{"compound": "interstitial O in amorphous InGaZnO4 (cooled at 3 K/ps)", "method": "HSE06 hybrid DFT", "remark": "a learned potential made the glass; not checked against measurements, and a related check on crystals missed", "standard deviation of the ε(0/-2) transition level across defect sites [eV]": 0.20, "σ[ε(0/-2) − EV] over sites [eV]": 0.18}
{"compound": "interstitial H in amorphous In-Ga-Sn-Zn oxide (In:Ga:Sn:Zn = 2:1:1:2)", "method": "HSE06 hybrid DFT", "remark": "a learned potential made the glass; not checked against measurements; the RPA puts such levels lower in energy", "width (standard deviation) of the distribution of (+1/-1) transition levels over sites (charge -1 limited to the hydride form) [eV]": 0.16}
{"compound": "O vacancy with two H inside, in amorphous InGaO (cation ratio In:Ga = 1:1)", "method": "r2SCAN meta-GGA", "remark": "a learned potential made the glass; not checked against measurements; the RPA puts such levels lower in energy", "standard deviation of the (+2/0) charge transition level over sites, after any downhill hop in each charge state [eV]": 0.22}
{"compound": "substitutional F on the O site in amorphous Ga-Zn-O (Ga:Zn = 1:2)", "method": "r2SCAN meta-GGA", "remark": "a learned potential made the glass; not checked against measurements; some of its traps are shallow in r2SCAN, and may ionise in a larger cell", "standard deviation of the ε(+1/-1) transition level across defect sites [eV]": 0.25}